DFT results

r2SCAN, for the best-conducting or the mean polarisation run on C15 CaNi2 in Fd-3m (remark: above a zero of ε1 at 0.73 eV that is too damped to count) finished: lowest plasmon energy (best-conducting or mean polarization) = 9.24 eV
r²SCAN run on Mn5C2 in C2/c finished: maximum on-site magnetic moment = 3.01 μB, saturation magnetization = 0.20 T, abs((N_↑ − N_↓)/(N_↑ + N_↓)) at E_F = 13 %, FM stabilisation energy against the most favourable competing order = -97 meV per magnetic atom
Boltzmann equation in the hybrid HSE06+D3 run on Ge2Te3 in P-31m, temperature: 300 finished: HSE06 mean relative line width of the phonon modes at 300 K from the Peierls-Boltzmann equation = 2.32 %, off-diagonal share of the lattice thermal conductivity at 300 K in an HSE06 BTE calculation = 6.71 %
r²SCAN run on ThWSi2 in Pnma finished: average volume per atom = 19.0 Å3/atom
AMSET without the carriers' screening of phonons (r2SCAN's bands fitted to HSE06's, with spin-orbit coupling) run on yttrium(III) selenide in Fddd finished: hole mobility at 900 K (AMSET) = 5 cm²/(V s), AMSET-calculated p-type power factor maximized over carrier concentration at 900 K = 4.6 μW/(cm K²), p-type Seebeck coefficient S (10¹⁹ cm⁻³, 900 K, AMSET) = 430 μV/K, maximum p-type thermoelectric figure of merit at 900 K (assumed κ_L) = 0.35, hole drift mobility along the second-best axis at T = 900 K from AMSET = 5 cm²/(V s), inverse hole lifetime due to polar phonons in the impurity-free crystal at 900 K = 405.0 per ps
r²SCAN run on gallium oxide in Pbcn finished: modulus of elasticity in shear = 108 GPa, Young modulus = 281 GPa; vs expt.: Ga2O3 (β, C2/m): shear modulus 88 GPa (single crystal), Young's modulus 261 GPa (single crystal, thin suspended crystal, nanomechanical resonator)
strained cells' stresses (r2SCAN) run on ordered Cd0.2Zn0.8Te in P3m1 finished: longitudinal elastic modulus (AMSET input) = 76 GPa
phonons alone in r2SCAN, at 300 K run on SrMg5Sn2 in Immm finished: electron MFP at 300 K from r²SCAN = 7.7 nm
Boltzmann equation in r2SCAN run on β-NaFeO2-type magnesium silicon nitride finished: fractional contribution of intermode tunnelling to κ_ph at T = 300 K from the phonon Boltzmann equation in r2SCAN = 0.53 %, ratio of maximum to minimum directional lattice thermal conductivity at 300 K from the Boltzmann transport equation with the r2SCAN functional = 1.13, 300 K lattice thermal conductivity (LTC) in the lowest-κ direction from r2SCAN Boltzmann transport calculations = 53.59 W m⁻¹ K⁻¹, average phonon linewidth-to-frequency ratio at 300 K from the Boltzmann transport equation with r2SCAN = 0.41 %, r2SCAN direction-averaged lattice thermal conductivity κ_L at 300 K = 58.22 W m⁻¹ K⁻¹; vs expt.: thermal conductivity 21.9 W/(m K) (ceramic)
HSE06 run on zircon terbium vanadate, temperature: 300 finished: lattice thermal conductivity (LTC) along the highest-LTC direction, HSE06-BTE, 300 K = 9.26 W m⁻¹ K⁻¹, direction-averaged LTC in the isotopically pure limit at 300 K (phonon BTE at the HSE06 level) = 7.87 W m⁻¹ K⁻¹, relative weight of the four-phonon channel in the scattering of phonons that carry heat, from HSE06-based Boltzmann transport at 300 K = 6.0 %, phonon mean free path at which the normalized cumulative κ_L reaches 0.5 (BTE with HSE06, T = 300 K) = 35.5 nm, BTE-calculated a-axis lattice thermal conductivity κ_L at T = 300 K at the HSE06 level = 7.16 W m⁻¹ K⁻¹, HSE06-BTE κ_l ∥ b at 300 K = 7.16 W m⁻¹ K⁻¹
r2SCAN+U run on CrP2O7 in P2_1 finished: net magnetization = 0.20 μB per atom
rev-vdW-DF2 run on HgGa2Se2 in R-3m finished: ΔE_f = -0.42 eV per atom